Computed values

r²SCAN+rVV10 gives the (102) surface plane of Cd$_{3}$BeS$_{4}$ in No. 121 a surface energy of 0.6 J/m². r2SCAN predicts that the (10$\bar{1}$2) surface plane of V$_{2}$AlN in No. 194 has a surface energy of 2.1 J/m². r2SCAN gives the (100) surface plane of Th$_{2}$CI$_{3}$ in No. 72 (remark: perhaps lowered by a distortion) a surface energy of 0.2 J/m². r2SCAN predicts that the (0001) surface plane of BiMg$_{2}$FeO$_{6}$ in No. 146 (remark: may be polar) has a surface energy of 1.3 J/m². r2SCAN gives the (001) surface of Ta3Mo in Immm a surface energy of 2.8 J/m². r2SCAN gives the (110) surface plane of bismuth sulfate (Bi$_{2}$(SO$_{4}$)$_{3}$) in No. 15 a surface energy of 0.3 J/m². r2SCAN gives the (130) surface plane of Ca$_{3}$SnF$_{2}$ in No. 62 (remark: perhaps lowered by a distortion) a surface energy of 0.8 J/m². r2SCAN gives the (100) surface plane of kyawthuite (bismuth antimonate) in No. 15 (remark: may be polar) a surface energy of 1.7 J/m². r²SCAN+rVV10 gives the (10-1) surface of Rh2In5 in C2/m a surface energy of 1.1 J/m². r²SCAN+rVV10 predicts that the (001) surface of NaAsTe2 in C2 has a surface energy of 0.3 J/m². r2SCAN gives the (10$\bar{1}$2) surface plane of Ta$_{3}$N in No. 182 a surface energy of 2.9 J/m². r2SCAN predicts that the (101) surface plane of Sr$_{4}$Cd$_{3}$Tl in No. 139 has a surface energy of 0.6 J/m². r2SCAN predicts that the (101) surface plane of Ti$_{4}$Ga$_{5}$ in No. 139 has a surface energy of 1.7 J/m². r2SCAN predicts that the (311) surface plane of Fe$_{3}$Ir in No. 123 has a surface energy of 2.7 J/m². r2SCAN predicts that the (10$\bar{1}$1) surface plane of Mg$_{2}$Tl in No. 189 has a surface energy of 0.6 J/m². r2SCAN gives the (31$\bar{4}$2) surface plane of YAB (YAB) a surface energy of 1.4 J/m². r2SCAN gives the (11$\bar{2}$0) surface plane of La$_{2}$ZnFeO$_{6}$ in No. 148 a surface energy of 1.0 J/m². r2SCAN gives the (010) surface plane of Ba$_{2}$GeTe$_{4}$ in No. 40 (remark: perhaps lowered by a distortion) a surface energy of 0.3 J/m². r2SCAN predicts that the (011) surface plane of Li$_{3}$Ir in No. 62 has a surface energy of 0.5 J/m². r2SCAN gives the (011) surface plane of CaMo$_{5}$O$_{8}$ in No. 14 a surface energy of 1.1 J/m². r2SCAN gives the (100) surface plane of RhSbTe in No. 198 a surface energy of 0.8 J/m². r2SCAN gives the (11$\bar{2}$2) surface plane of CeGaSbO$_{6}$ in No. 149 a surface energy of 1.2 J/m². r2SCAN gives the (21$\bar{3}$0) surface plane of Ti$_{5}$Ga$_{3}$B in No. 193 a surface energy of 2.1 J/m². r2SCAN gives the (20$\bar{2}$1) surface plane of SrRh$_{6}$As$_{4}$ in No. 187 a surface energy of 1.1 J/m².